First-principles data

MS1 predicts that hexagonal Ta₂CB (P-6m2) has a density of states within about 0.2 eV of the Fermi level of 0.248 states/eV per atom and a mean Fermi velocity of 6.122 10⁵ m/s. WC gives tetragonal MoVFeAl (P4mm) a density of states within about 0.2 eV of the Fermi level of 0.748 states/eV per atom, a mean Fermi velocity of 2.052 10⁵ m/s, a spin polarisation near the Fermi level of 7.43 % and a largest spin moment on one atom of 1.603 μB. LDA (VWN) gives rhombohedral Sc₅N₄ (R-3m) a density of states within about 0.2 eV of the Fermi level of 0.284 states/eV per atom. DFT (LDA) gives rocksalt vanadium(IV) carbide (shear strain of +1.12% between the [110] and [001] directions) a density of states within about 0.2 eV of the Fermi level of 0.546 states/eV per atom and a mean Fermi velocity of 4.777 10⁵ m/s. DFT (r2SCAN) predicts that rhombohedral GeSb₃ (R-3m) has a density of states within about 0.2 eV of the Fermi level of 0.318 states/eV per atom. optB86b-vdW gives tetragonal Zr₄CdAg (P4/mmm) a density of states within about 0.2 eV of the Fermi level of 0.966 states/eV per atom. hybrid DFT (HSE06) predicts that orthorhombic La₃YBi₄ (Cmmm) has a density of states within about 0.2 eV of the Fermi level of 0.087 states/eV per atom, a shear modulus (Hill average) of 31.14 GPa, a Young's modulus (Hill average) of 78.15 GPa, a Poisson's ratio (Hill average) of 0.255, a longitudinal speed of sound in a polycrystal of 3.458 km/s and a transverse speed of sound in a polycrystal of 1.984 km/s. vdW-DF-cx gives rutile-type tantalum(IV) oxide a density of states within about 0.2 eV of the Fermi level of 0.411 states/eV per atom. DFT (LDA) predicts that TaCo2Ga (Fm-3m) (-2.4% biaxial strain in the (001) plane) has a density of states within about 0.2 eV of the Fermi level of 0.894 states/eV per atom, a mean Fermi velocity of 2.227 10⁵ m/s, a spin polarisation near the Fermi level of 1.87 % and a largest spin moment on one atom of 0.536 μB. DFT (r2SCAN) predicts that monoclinic ordered TaGe₀.₅Si₁.₅ (C2) has a density of states within about 0.2 eV of the Fermi level of 0.248 states/eV per atom, a Drude plasma energy (mean over directions) of 3.893 eV and a resistivity times mean free path, ρλ (mean over directions) of 21.35 10⁻¹⁶ Ω m². DFT (r2SCAN) predicts that hexagonal Sr₃ZnMg₃Si₂ (P-62m) (fixed Sr₃ZnAl₃Si₂ cell) has a density of states within about 0.2 eV of the Fermi level of 0.670 states/eV per atom. DFT (r2SCAN) gives Ti2ZnSn (I4/mmm) a density of states within about 0.2 eV of the Fermi level of 0.677 states/eV per atom, a mean Fermi velocity of 3.743 10⁵ m/s, a Drude plasma energy (mean over directions) of 4.162 eV, a Drude plasma energy (in the basal plane) of 4.340 eV, a Drude plasma energy (along c) of 3.781 eV and a resistivity times mean free path, ρλ (mean over directions) of 11.66 10⁻¹⁶ Ω m². SCAN predicts that tetragonal Ga₂SbSe₄ (I4/m) has a density of states within about 0.2 eV of the Fermi level of 0.639 states/eV per atom. DFT (LDA) predicts that cubic ordered Mg₀.₅Cd₀.₅Ag (Fm-3m) has a density of states within about 0.2 eV of the Fermi level of 0.265 states/eV per atom and a mean Fermi velocity of 13.71 10⁵ m/s. r2SCAN+D3(BJ) gives tetragonal TiAu₂ (I4/mmm) a density of states within about 0.2 eV of the Fermi level of 0.454 states/eV per atom, a mean Fermi velocity of 3.342 10⁵ m/s, a spin polarisation near the Fermi level of 44.27 % and a largest spin moment on one atom of 0.484 μB. r2SCAN+D3(BJ)-ATM predicts that As2O2Te (I4/mmm) has a density of states within about 0.2 eV of the Fermi level of 0.119 states/eV per atom.